Simulation summary

PBEsol run on hcp Ru (P6_3/mmc, No. 194), zirconium-vacancy complex, in the lowest form on its migration path (remark: a rival form or path lies close; this method missed its lab check) finished: lowest principal value of the force dipole tensor (positive when it dilates the crystal) = 0.1 eV, intermediate eigenvalue of the elastic dipole tensor (positive for lattice expansion) = 3.0 eV, highest principal component of the elastic dipole tensor, P_max (positive for expansion of the host) = 10.4 eV
PBEsol run on fcc Ni, substitutional manganese dopant finished: local magnetic moment on the solute atom = 2.8 μ_B, defect-induced change in total magnetic moment = 2.2 μ_B